At the HSE06+D3 level, trigonal Bi2Hg5Si4F36 (No. 147) shows an E_f of -2.37 eV/atom.

According to DFT (r2SCAN), monoclinic AcRuGa2 (No. 11) has a theoretical band gap Eg of 0.00 eV.

At the VASP (r²SCAN) level, GaP:Zn ([Zn] = 1×10¹³ cm⁻³, ε = +0.45%) shows a binding energy of 54.5 meV and a root mean square (RMS) radius of 2.13 nm.

At the DFT code (PBE-D3) level, Cd-ZIF (2-CH3, 4-N, 5-N) shows an elastic modulus under isotropic strain of 7.54 GPa and a largest included sphere diameter of 12.4 angstrom.